{"formula": "amorphous Al80Mg14Ta6 oxide", "xc": "r²SCAN with HSE06's shift", "remark": "a learned potential made the glass", "calculated optical band gap Eg from the Tauc plot [eV]": 5.28, "refractive index (633 nm)": 1.714}
{"formula": "non-crystalline Si0.64Sr0.29Al0.07O1.675", "xc": "r²SCAN+rVV10", "remark": "a learned potential made the glass", "mass density [g/cm³]": 3.058, "tensile modulus [GPa]": 64.0, "mean cationic coordination number ⟨CN⟩": 4.83, "average distance between bonded atoms [Å]": 2.036, "formation energy per atom [eV/atom]": -3.13}
{"formula": "non-crystalline Ge0.2As0.45Se0.35", "xc": "r²SCAN with HSE06's shift", "remark": "a learned potential made the glass; this method failed a lab check: Tauc gap, between like materials", "calculated optical band gap Eg from the Tauc plot [eV]": 1.11}
{"formula": "non-crystalline In0.06As0.1Te0.76Se0.08", "xc": "r²SCAN with HSE06's shift", "remark": "a learned potential made the glass", "refractive index (1550 nm)": 4.546}
{"formula": "non-crystalline hafnium silicon zirconium oxynitride (Si/(Hf+Si+Zr) = 0.24, Zr/(Hf+Si+Zr) = 0.15, N/(N+O) = 0.23)", "xc": "r²SCAN with HSE06's shift", "remark": "a learned potential made the glass", "calculated optical band gap Eg from the Tauc plot [eV]": 3.95, "refractive index (633 nm)": 2.133}
{"formula": "a-W0.5Hf0.29Ni0.21", "xc": "DFT-r2SCAN", "remark": "a learned potential made the glass", "mass density [g/cm³]": 15.54, "mean coordination number": 12.6, "average distance between bonded atoms [Å]": 2.882, "formation energy per atom [eV/atom]": 0.120}
{"formula": "non-crystalline Ge0.45Si0.15Se0.4", "xc": "DFT-r2SCAN", "remark": "a learned potential made the glass", "static k value": 16.8}
{"formula": "amorphous In76Si13Sn6W5 oxide", "xc": "r²SCAN+rVV10", "remark": "a learned potential made the glass", "mass density [g/cm³]": 6.316, "tensile modulus [GPa]": 101, "mean cationic coordination number ⟨CN⟩": 5.46, "average distance between bonded atoms [Å]": 2.090, "formation energy per atom [eV/atom]": -1.99}